Computed values

At the DFT (r2SCAN) level, Ag3CrS4 (space group Pmn2_1, no. 31) shows a site moments (Cr) of 1.44 μB. At the DFT (r2SCAN) level, CoMnCr2Se6 (space group R3) shows an electrons per atom (filled shells, Co 3d) of 7.7, a band centre from the Fermi level (filled shells, Co 3d) of -1.65 eV, an electrons per atom (filled shells, Mn 3d) of 5.3, a band centre from the Fermi level (filled shells, Mn 3d) of -3.44 eV, an electrons per atom (filled shells, Cr 3d) of 4.8 and a band centre from the Fermi level (filled shells, Cr 3d) of -2.42 eV. At the hybrid DFT (HSE06) level, CaFe4Si6 (space group I-42m) shows a calculated band gap of 0.20 eV. According to r2SCAN+rVV10, C8H7BrO2 (space group P2_1, no. 4) has a formation energy of -0.21 eV per atom.